Computed values

1. amorphous In-Zn oxide (In:Zn = 1:3), O atom (of those within 4 Å) whose 1s level changes most at an O vacancy (charge +2): LAK on r²SCAN geometries (remark: such values missed their lab check; a learned potential made the glass; some sites include a lasting rearrangement of the glass) mean absolute ¹⁷O NQCC (C_Q) of 16 oxygen sites 2.78 MHz, smallest absolute ¹⁷O quadrupole coupling constant C_Q among 16 sites 2.01 MHz, 16-site maximum of the magnitude of C_Q = eQV_zz/h for O-17 4.58 MHz, 1σ scatter of absolute ¹⁷O C_Q values over 16 sites 0.75 MHz, ¹⁷O NMR quadrupolar coupling magnitude abs(C_Q), averaged over the 4 sites with 2 O–In and 2 O–Zn bonds each 2.43 MHz, ¹⁷O NMR quadrupolar coupling magnitude abs(C_Q), averaged over the 6 sites with 1 O–In and 3 O–Zn bonds each 2.47 MHz
2. gaseous SiCl2(C2H4), name: dichloro(ethylene)silicon: binary-encounter-Bethe (BEB) theory on Hartree-Fock orbitals with an ωB97M-V threshold (remark: not checked against measurements) Maxwellian-averaged ionization rate coefficient at an electron temperature of 2 eV 2.9e-16 m³/s, Maxwellian-averaged ionization rate coefficient at an electron temperature of 3 eV 2.5e-15 m³/s, Maxwellian-averaged ionization rate coefficient at an electron temperature of 5 eV 1.7e-14 m³/s, Maxwellian-averaged ionization rate coefficient at an electron temperature of 10 eV 9.4e-14 m³/s
3. gas-phase ligand exchange MoO2(acac)2 + Si2H6 → MoH(O)2(acac) + CH3C(O)CHC(CH3)OSiH2SiH3, acac: acetylacetonate: transition-state theory with Eckart tunneling on ωB97M-V//ωB97X-D3(BJ) (remark: not checked against measurements; part of the path wasn't followed, so the barrier may be higher) base-10 logarithm of the high-pressure-limit probability of reaction per collision at 100 °C -24.2, base-10 logarithm of the high-pressure-limit probability of reaction per collision at 200 °C -20.3, base-10 logarithm of the high-pressure-limit probability of reaction per collision at 300 °C -17.8, base-10 logarithm of the high-pressure-limit probability of reaction per collision at 400 °C -16.0
4. TaC in Fm-3m, Zn migration by the vacancy mechanism, on C's site, paired with a vacancy of C: DFT (r2SCAN) (remark: this method missed its lab check) extrinsic diffusion activation energy (fixed vacancy concentration) 2.96 eV
5. gas-phase reaction InH3 → InH2 + H: a collision-limit estimate on PBE0-D3(BJ) (remark: not checked against measurements) upper-bound log10 k(p→∞) at 200 °C, with k in s⁻¹ -14.9, upper-bound log10 k(p→∞) at 300 °C, with k in s⁻¹ -9.4, upper-bound log10 k(p→∞) at 400 °C, with k in s⁻¹ -5.5
6. Al(CH3)Cl(ads) → AlCl(ads) + CH3(ads) on Al-terminated theta-CuAl2(001): RPBE//rev-vdW-DF2 forward activation barrier from the adsorbed reactant 0.64 eV
7. P21/c Hf0.5Zr0.5O2 with 6.25% of the cations replaced by Ce, clamped to the polar phase's (111) plane at +2% biaxial strain, in its own lowest orientation, one quasi-random Hf15Zr15Ce2O64 cell: r²SCAN+rVV10 (remark: not checked against measurements) average low-frequency dielectric constant at constant strain 20.9, static relative permittivity perpendicular to the film plane, strain held fixed, long axis inclined about 55° and twofold axis about 55° to the normal, the normal within the obtuse monoclinic angle 21.7, ε∞ (mean) 5.01, lowest principal static κ at fixed strain 18.0, intermediate principal static κ at fixed strain 21.8, highest principal static relative permittivity at constant strain 22.9
8. gas-phase ion-pair formation e⁻ + SiH3(dmp) → SiH3⁻ + dmp⁺ (rearranged) + e⁻, dmp: 3-dimethylaminopropyl: ωB97M-V//ωB97X-D3(BJ) (remark: not checked against measurements) thermochemical threshold at 0 K 7.21 eV
9. the gas-phase dissociative ionization e⁻ + GeMe3Br → GeMe3⁺ + Br + 2 e⁻: B2GP-PLYP-D3(BJ)//ωB97X-D3(BJ) (remark: not checked against measurements) thermochemical threshold at 0 K 10.14 eV
10. Mo(110), with half a layer of O in threefold hollows (2×1), C atom (bonded to H and 2 C; one of 5 alike) of intact adsorbed PhSH, coverage 0.89 per nm²: PBEsol ΔSCF on r²SCAN+rVV10 geometries (remark: not checked against measurements) core-level C 1s binding-energy shift (relative to C bonded to H and 2 C in gaseous PhSH, 1.39 and 1.39 Å from its heavy neighbours, after adding the adsorbate-free surface's work function) -0.85 eV
11. Ru(0001), with a full layer of H in fcc hollows, O atom (bonded to Ru, and to Ru of the surface; one of 2 alike) of intact adsorbed RuO4, coverage 0.99 per nm²: RPBE ΔSCF on r²SCAN+rVV10 geometries (remark: not checked against measurements; at best metastable, as a reacted form is lower) O 1s CLS vs. Ru-bonded O in gas-phase RuO4 (WF of the adsorbate-free surface added) -4.81 eV
12. the gas-phase dissociation SiBr → Si + Br: B2GP-PLYP-D3(BJ)//ωB97X-D3(BJ) (remark: not checked against measurements) bond cleavage energy at 0 K 3.71 eV
13. Ti–O bond-breaking reaction between HF2⁻ and Ti(OH)3-OSi(OH)3 (titanium silicate in the cluster approximation) under aqueous conditions, 3 further explicit waters, etchant at 1 mol/L, a path on which the metal first binds the new group: ωB97M-V/SMD//B3LYP-D4 (remark: this method missed its lab check; includes the metal's uptake of water; the metal may hold too few waters; forms with a further bridge, which can be much lower, were left out) electronic energy of the third intermediate relative to the separated reactants (with the bond whole and a new group other than water on the metal) -125.0 kJ/mol, TS4 electronic energy relative to infinitely separated reactants (Ti-O bond scission) -118.7 kJ mol⁻¹, ΔE_elec of the product complex vs. separated reactants -127.8 kJ mol⁻¹
14. bare Al(111) surface, recoil ejection of Al from the surface, kick along the outward normal to the Al atom, which has 9 Al-Al bonds to the surface and is outermost, 0.83 nm² cell at 0 K: PBEsol on r²SCAN geometries (remark: the same calculation in r2SCAN missed its lab check on differences between elements' cohesive energies) unrelaxed removal energy of neutral Al (all atoms fixed) 4.41 eV
15. zinc-blende aluminum antimonide, C-for-Sb substitution: hybrid DFT (HSE06) shortest C–Al separation, defect charge -1 2.06 Å, C off-site displacement, q = -1 0.01 Å
16. amorphous HfO2 with 6.7×10¹⁴ OH/cm², reaction [CH3O3S]* + HfCl4 → Cl* + [CH3O3S]HfCl3* at a full inhibitor layer of methanesulfonic acid (bound by MeSO3H + OH* → CH3SO3* + H2O; 4.2 per nm²), less one molecule per cell,, 1.19 nm² cell: ωB97M-V//r²SCAN+rVV10 (remark: not checked against measurements; one patch of a glass that a learned potential made; other bonds change too; the reference layer relaxed to a lower form) ETS − E(separated reactants) -0.58 eV, surface reaction barrier starting from the adsorbed state 0.81 eV, reaction energy before product desorption, relative to the separated reactants -1.05 eV
17. 2×1-reconstructed Ge(100) with SH and H sharing each dimer and no alternation of the SH side along the row, reaction S-H* + MoO2Cl2 → S-MoO2Cl* + HCl (first ligand exchange), 1.28 nm² cell: rev-vdW-DF2//r²SCAN+rVV10 (remark: not checked against measurements) energy of adsorption before reaction, with negative values for bound states -0.53 eV, E(separated products) − E(separated reactants) -0.05 eV, ΔE_rxn from the separated reactants to the separated products, at the most favourable site found -0.09 eV, energy change from separated reactants to products still adsorbed on the surface -0.08 eV, ΔE_des of the gaseous product 0.03 eV
18. B3 aluminum arsenide, C-for-Al substitution, charge -1, no free-carrier scattering, 1e20 defects/cm³: PBEsol (partly with r²SCAN force constants) + T-matrix and Boltzmann transport (remark: the same calculation in r2SCAN missed its lab check on dopants that give free carriers; the defect's scattering is probably a little low; from a small supercell, whose images affect the defect strongly) lattice thermal conductivity at room temperature with defect scattering from force-constant changes only 38.6 W/mK
19. otherwise clean GaP(001)-2×4 with mixed dimers, reaction H2(g) + CH3* → H* + CH4(g) (exchange with a surface group; the molecule's H atom bonds to the surface group's C atom, and the rest of the molecule stays on the surface) at a surface Ga atom, a neighbouring P bears H, 2.36 nm² cell: rev-vdW-DF2//r²SCAN+rVV10 (remark: not checked against measurements) barrier height referenced to the adsorbed state 1.78 eV, saddle-point energy relative to the separated reactants 1.72 eV, reverse barrier from the adsorbed products 2.18 eV, overall reaction barrier, maximum energy rise from any state to a subsequent state, including product desorption 1.78 eV
20. asymmetric 48.2° grain boundary (5 -7 1)/(-1 -1 1) (Σ15) in fcc Rh: LAK + Landauer transport (remark: the same calculation in r2SCAN missed its lab check; a lower structure may exist) Sharvin-corrected specific resistance 0.420 fΩ m², 1 − T̄ for electrons incident from the (5 -7 1) grain (T̄ = mean transmission probability) 50.3 %, 1 − T̄ for electrons incident from the (-1 -1 1) grain (T̄ = mean transmission probability) 47.8 %, Landauer–Büttiker conductance per unit area 1.168 ×10¹⁵ S/m²
21. SiBrCl adsorbate on Mo3Si(110), Si-terminated: RPBE//rev-vdW-DF2 (remark: the same calculation in rev-vdW-DF2 missed its lab check) formation energy referenced to gas-phase HCl, SiH4, HBr and H2 -1.83 eV
22. coherent rutile TiO2/GeO2 multilayer with periodic (101) stacking, 1 and 1 cation planes in turn, stress-free: r²SCAN+rVV10 (remark: not checked against measurements) reaction energy for formation from 0.5 TiO2 (rutile) + 0.5 GeO2 (rutile) 115.2 meV per formula unit
23. Al(CH3)2* → Al(CH3)* + CH3* on Al/Sc-terminated Al3Sc(111): r²SCAN+rVV10//rev-vdW-DF2 (remark: this method puts whole depositions too far uphill) reaction energy with each species adsorbed separately -0.02 eV
24. Cl-terminated Si(100)-(2×1) (one Cl per dimer atom), etch step (*Si)2(*SiCl)SiCl + NH3(g) → (*Si)2(*SiCl)Si(NH2) + HCl(g) (NH3 replacing Cl), 1.18 nm² cell: r²SCAN+rVV10 (remark: the saddle covers only a later part of the step) Δμz per cell (TS − initial surface, z pointing out of the surface) -0.01 e Å, net charge on the reacting Si atom at the transition state from Hirshfeld population analysis 0.15 e, net charge on the reacting Cl atom at the transition state from Hirshfeld population analysis -0.21 e, net charge on the reacting N atom at the transition state from Hirshfeld population analysis -0.23 e, net charge on the reacting H atom at the transition state from Hirshfeld population analysis 0.04 e